{"compound": "hexagonal BTO", "system": "+2% [1-100] uniaxial strain, lateral dimensions fixed", "observed": "unstrained BaTiO3 (perovskite, P4mm): band gap 3.3 eV (approximate)", "method": "HSE06+D3(BJ)-ATM", "theoretical bandgap [eV]": 3.20}